K on Al's site in alpha-Al2O3 (R-3c) (charge -2, K relaxed off the site) was studied in HSE06, where its distance from K to O (the 3 nearest O among the neighbors of K and of its starting site) equals 2.14 Å, its stretching force constant between K and O (the 3 nearest O among the neighbors of K and of its starting site) equals 12.6 eV/Å², its distance from K to O (the 4th to 6th nearest O among the neighbors of K and of its starting site) equals 2.47 Å and its stretching force constant between K and O (the 4th to 6th nearest O among the neighbors of K and of its starting site) equals 2.7 eV/Å².